Simulation summary

Compound  Case  Theory  Remark  Result
(100)-oriented Ge slab with a 2×1 reconstruction and every dimer atom singly terminated by Cl  one impact of a neutral 25 eV Ar atom, θ<sub>i</sub> = 0°, b = 0.90 Å from Cl at +2.0 Å and 0.65 Å from Ge at 0 Å relative to the top, T<sub>slab</sub> = 0 K  RPBE on r²SCAN geometries  not checked against measurements; one trajectory, not a mean  E(relaxed slab) + E(departed species at rest) − E(initial slab) − E(free projectile) 1.92 eV
isolated h-BN monolayer  one impact of a neutral 5 eV F atom, incident along the normal, on a line that passes 0.71 Å from B at the top and 0.73 Å from N at the top, slab at 0 K  PBEsol on r²SCAN geometries  not checked against measurements; one trajectory, not a mean  long-term energy change, relaxed F-bearing slab and sputtered species at rest, relative to the intact slab plus the free F projectile -2.07 eV
(111)-oriented Si slab with each top Si atom singly terminated by H  one impact of a neutral 50 eV Ar atom, normal incidence, aimed 0.1 Å from the highest Si atom, on a line passing 0.10 Å from an H 1.5 Å above the top and 0.10 Å from an Si at the top, slab at 0 K  r²SCAN+rVV10 on r²SCAN geometries  not checked against measurements; the slab is thin for this impact; one trajectory, not a mean  E(relaxed slab) + E(departed species at rest) − E(initial slab) − E(free projectile) 9.93 eV
β-Si<sub>3</sub>N<sub>4</sub>(0001) functionalized with 6.0 F/nm² and 6.0 NH/nm²  one impact of a neutral 50 eV Ar atom, incident along the surface normal, aim point 0.1 Å from the topmost Si, trajectory 0.93 Å from F (1.1 Å above the top) and 0.10 Å from Si (0.1 Å below the top), T = 0 K  PBEsol on r²SCAN geometries  not checked against measurements; one trajectory, not a mean  E(relaxed slab) + E(departed species at rest) − E(initial slab) − E(free projectile) 3.78 eV
fluorinated monoclinic HfO2(-111), with 18.3 F per nm²  one impact of a neutral 25 eV Cl atom, incident along the normal, aimed at a point 0.1 Å from the highest Hf atom, on a line that passes 0.54 Å from F 1.8 Å above the top and 0.10 Å from Hf at the top, slab at 0 K  r²SCAN+rVV10 on r²SCAN geometries  not checked against measurements; one trajectory, not a mean  long-term energy change, relaxed Cl-bearing slab and sputtered species at rest, relative to the intact slab plus the free Cl projectile 2.71 eV
uncovered (-111) face of ZrO<sub>2</sub> in the monoclinic phase  one impact of a neutral 25 eV Ar atom, perpendicular incidence, aimed 0.1 Å off the highest Zr atom, path 1.71 Å from O (at the top) and 0.10 Å from Zr (0.9 Å below the top), substrate at 0 K  r²SCAN+rVV10 on r²SCAN geometries  not checked against measurements; one trajectory, not a mean; too near zero to tell its sign  E(relaxed slab) + E(departed species at rest) − E(initial slab) − E(free projectile) 0.06 eV
clean TiN(100) surface  one impact of a neutral 5 eV Cl atom, incident along the normal, aimed at a point 0.1 Å from the highest Ti atom, on a line that passes 0.10 Å from Ti 0.2 Å below the top and 0.10 Å from N 2.2 Å below the top, slab at 0 K  PBEsol on r²SCAN geometries  not checked against measurements; one trajectory, not a mean  long-term energy change, relaxed Cl-bearing slab and sputtered species at rest, relative to the intact slab plus the free Cl projectile -3.95 eV
amorphous SiO<sub>2</sub> with fluorine, reconstructed  one impact of a neutral 25 eV Xe atom, incident along the surface normal, aim point 0.1 Å from the topmost Si, trajectory 0.89 Å from F (0.8 Å above the top) and 0.10 Å from Si (0.4 Å below the top), T = 0 K  RPBE on r²SCAN geometries  not checked against measurements; one trajectory, not a mean; a learned potential made the glass  E(relaxed slab) + E(departed species at rest) − E(initial slab) − E(free projectile) 4.97 eV
bare W(100)  one impact of a neutral 25 eV He atom, incident along the normal, on a line that passes 1.86 Å from W at the top and 1.99 Å from W at the top, slab at 0 K  r2SCAN meta-GGA  not checked against measurements; one trajectory, not a mean  long-term energy change, relaxed He-bearing slab and sputtered species at rest, relative to the intact slab plus the free He projectile 6.17 eV
molybdenum (110) with 0.5 monolayer of adsorbed oxygen in threefold hollow sites, forming a (2×1) superstructure  one impact of a neutral 50 eV Ar atom, normal-incidence trajectory aimed 0.1 Å off the highest atom (O), 0.10 Å from O at height 1.1 Å above the top and 1.65 Å from top-level Mo, slab at 0 K  r²SCAN+rVV10 on r²SCAN geometries  not checked against measurements; one trajectory, not a mean  E(relaxed slab) + E(departed species at rest) − E(initial slab) − E(free projectile) 4.06 eV
bare amorphous Al<sub>2</sub>O<sub>3</sub>  one impact of a neutral 25 eV Ar atom, θ<sub>in</sub> = 0°, aimed 0.1 Å from the topmost atom, here O, along a line 0.10 Å from O in the top level and 1.49 Å from Al 0.5 Å below the top level, surface at 0 K  r2SCAN meta-GGA  not checked against measurements; one trajectory, not a mean; a learned potential made the glass  E(relaxed slab) + E(departed species at rest) − E(initial slab) − E(free projectile) 0.69 eV